First-principles data

Compound	Symmetry	Method	Result
Hf2RuPdBi2	I-42d	PBEsol	c44 50.01 GPa; VRH Poisson's ratio 0.331; polycrystalline longitudinal sound velocity 3.973 km/s; polycrystalline transverse sound velocity 1.995 km/s; Debye temperature from elastic constants 239.2 K
BaCa2Zn2Ga2	R-3m	PET-MAD-S 1.6 (machine-learned potential)	c44 19.49 GPa; VRH Poisson's ratio 0.244; polycrystalline longitudinal sound velocity 3.785 km/s; polycrystalline transverse sound velocity 2.202 km/s; Debye temperature from elastic constants 243.0 K
CuNiAl12	R-3	EAM (force field)	c44 32.68 GPa; Γ-point frequency of the computational cell's topmost phonon branch 310.6 cm^-1; ΔE_mix vs. R-3 NiAl6 and R-3 CuAl6 -0.081 meV atom⁻¹; VRH Poisson's ratio 0.327; polycrystalline longitudinal sound velocity 6.456 km/s; polycrystalline transverse sound velocity 3.270 km/s
TaCuZn2	P4mm	PET-OMat-S (machine-learned potential)	c44 90.29 GPa; VRH Poisson's ratio 0.296; polycrystalline longitudinal sound velocity 4.300 km/s; polycrystalline transverse sound velocity 2.316 km/s; Debye temperature from elastic constants 314.2 K
Ga5NP4	I-4	GFN1-xTB (tight binding)	c44 51.45 GPa; Γ-point frequency of the computational cell's topmost phonon branch 364.8 cm^-1; VRH Poisson's ratio 0.262; estimated Vickers hardness (empirical correlation) 6.107 GPa; polycrystalline longitudinal sound velocity 5.620 km/s; polycrystalline transverse sound velocity 3.194 km/s
Ca2Pd9Sb4	P-3m1	PET-MAD-S 1.6 (machine-learned potential)	c44 17.56 GPa; VRH Poisson's ratio 0.430
CdSnSb2	I-42d	r²SCAN	c44 26.91 GPa; VRH Poisson's ratio 0.296; polycrystalline longitudinal sound velocity 3.516 km/s; polycrystalline transverse sound velocity 1.891 km/s; Debye temperature from elastic constants 192.2 K